DFT results

According to r²SCAN, the neutral Zr vacancy in zirconium platinum arsenide (ZrPt5As) (P4/mmm, no. 123) (28-atom cell) has an electronic DOS in a window of about ±0.4 eV centered on the Fermi energy of 0.269 states/eV per atom. At the PET-OMat-S (machine-learned potential) level, iridium silicide (Ir3Si2) (P-3m1, no. 164) shows a lowest zone-center optical phonon frequency (negative if imaginary) of 136.5 1/cm. At the optB86b-vdW level, a P-on-Se substitution (site 1 of 5) in W3Ta2S5Se5 (Cm, no. 8) (1 in 15) shows an electronic DOS in a window of about ±0.4 eV centered on the Fermi energy of 0.335 states/eV per atom. At the MACE-MPA-0 (machine-learned potential) level, a neutral Pb-on-Se antisite in Pb3SnS3Se (R3m) (32-atom cell, from the pure elements) shows a formation energy E_f of 2.50 eV. At the LAK level, BiCdRbBrCl5 (P1, no. 1) shows a computed bandgap energy of 4.51 eV. According to OFR2, B substituting for C in V3Al2C (P4132) (1 in 4) has an electronic DOS in a window of about ±0.4 eV centered on the Fermi energy of 0.511 states/eV per atom. At the GGA-PBEsol level, a (100) slab of zirconium molybdenum germanide (ZrMoGe) (Pnma, no. 62) (7.0 Å film) shows a computed bandgap energy of 0.00 eV. At the r²SCAN+SOC level, the neutral Sc vacancy (site 2 of 2) in scandium zinc selenide (Sc6ZnSe5) (C2/m, no. 12) (36-atom cell) shows an electronic DOS in a window of about ±0.4 eV centered on the Fermi energy of 0.393 states/eV per atom.